With r2SCAN meta-GGA, we obtain for La3ScSe4O4 (C2, No. 5) (remark: doubtful) a CBM effective mass of 0.50 m0.
With DFT-LDA, we obtain for Sc2ZnSnO6 (R3, No. 146) a CBM effective mass of 0.45 m0.
With MS2, we obtain for Rb4Se3S (P3m1, No. 156) a CBM effective mass of 0.63 m0.
With r²SCAN+D3(BJ), we obtain for BaZrSi2O7 (C2, No. 5) a CBM effective mass of 2.51 m0.
With r²SCAN+rVV10, we obtain for Ba2NiPdO6 (P-3m1, No. 164) a CBM effective mass of 2.20 m0.
With DFT (PBEsol), we obtain for Cs2NaTaTe3Se (Cm, No. 8) a CBM effective mass of 0.72 m0.
With DFT-LDA, we obtain for Ba3CaSe4 (Cmmm, No. 65) (remark: doubtful) a CBM effective mass of 0.39 m0.
Calculations on CaTlO6Br (P312, No. 149) with r²SCAN+D3(BJ)-ATM yield a CBM effective mass of 0.47 m0.
With TASK, we obtain for Cs2Mg2Au2SeS3 (Cm, No. 8) a CBM effective mass of 0.48 m0.
Calculations on Sr2LaSbO6 (C2/m) with r2SCAN meta-GGA yield a CBM effective mass of 0.62 m0.
Calculations on Na2MoO2S2 (C2/c) with DFT-LDA yield a CBM effective mass of 1.37 m0.
With r²SCAN+D3(BJ)-ATM, we obtain for ZrNb3O6 (R-3, No. 148) a CBM effective mass of 2.47 m0.